Calculated properties

compound; symmetry; system; method; remark; net moment [μB/atom]
TaNiP; P-6m2; on the lattice of HfNiP; rSCAN; -; 0.00
orthorhombic copper germanate; -; under biaxial strain of +1% in the (001) plane, other dimensions fixed; HSE06+D3(BJ); not the ground state; 0.20
Ga2Ir2Gd; I4/mmm; +2% [001] uniaxial strain, lateral dimensions fixed; MS-B86bl; -; 1.44
WMn2Ga; Fm-3m; -; HSE12; -; 1.43
Ru4CrTa3; Im-3m; -; r2SCAN meta-GGA; -; 0.53
Pd2CuV; I-4m2; -; r2SCAN meta-GGA; -; 0.41
Mn2Sr2OTe2F2; I4/mmm; -; r2SCAN meta-GGA; -; 0.00
Fe2CoIr6; P-31m; +1.5% biaxial strain in the (0001) plane; PBEsol+SOC; -; 0.74
iron(III) tantalate; I-4m2; -1.2% equibiaxial strain in (001); PBEsol+U; -; 0.00
MnSr2O3; Immm; -; GGA-PBEsol; -; 0.53
ScGdO2; R-3m; under 12 GPa; MGGAC; -; 1.75
Ga4Mn; Im-3m; +1% equibiaxial strain in (001); DFT-LDA; -; 0.00
Co2MnMg; P4/mmm; -2.25% equibiaxial strain in (001); r2SCAN meta-GGA; -; 0.99
iron tetrafluoride; Cmmm; [100] axis strained uniaxially by +0.75%; HSE06 hybrid DFT; not the ground state; 0.00
V2ZrS4Se2; P-3m1; -2.25% equibiaxial strain in (0001); rVV10; -; 0.22
Sc2LaCu; P4mm; -; r2SCAN meta-GGA; doubtful: two programs disagree under PBEsol; 0.39
In3RuFe2; P4/mmm; -; AM05; -; 0.66
Cu3UO4; I4/mmm; -; r2SCAN+SOC; -; 0.12
GaCu4Fe3; P4/mmm; in the Fe3Co4Ga lattice; HISS; -; 1.24
FeYOSe2; C2/m; -; r2SCAN meta-GGA; -; 0.65
Cu2SiO4; I-42d; +0.8% biaxial strain in the (001) plane; r2SCAN meta-GGA; -; 0.29
Ni5Mn; Cmmm; -; HISS; -; 1.49
La2YMoO6; P1; -; r2SCAN meta-GGA; not the ground state; 0.30
Bi2Co2VTi; P-4m2; -; BLYP; -; 0.17
Co6Ti2ZrSc3; Cmmm; -; DFT-LDA; -; 0.00
TaFeF6; Fm-3m; [001] axis strained uniaxially by +2%; WC; -; 0.38
AlCrS3; Cmc2_1; -; PBEsol0; -; 0.60
Bi2MnTiBaO; Pmmm; -; GGA-PBEsol; doubtful: it relaxed to a cell whose proportions differ from the given one's by over 8%; 0.52
GaCoF6; R-3; -; r2SCAN meta-GGA; -; 0.50
InFeF6; P-1; -1% uniaxial strain along [11-20]; r2SCAN+rVV10; -; 0.00
CrVO2; R-3m; in the VMoO2 lattice; AM05; -; 0.77
Al2PdIr2FeTi2; P-4m2; +1% equibiaxial strain in (001); GGA-PBEsol; -; 0.07